At the HISS level, trigonal ZnHfN2 (P3m1, #156) shows a theoretical largest energy gap near the Fermi level of 3.939 eV and a theoretical energy separation between the highest filled and lowest empty states of 3.939 eV.
At the PBEsol level, the (0001) facet of trigonal Cs2ThI6 (P-3m1, #164) (film 20.5 angstroms in thickness) shows an E_surf of 0.04 J m⁻².
At the MS-PBEl level, the (100) facet of tetragonal YTiNbIr2 (I-4m2, #119) (film 4.3 angstroms in thickness) shows a work function of 3.80 eV.
According to HSEsol, RbBeF3 (P212121) has an electron band mass of 0.58 mₑ.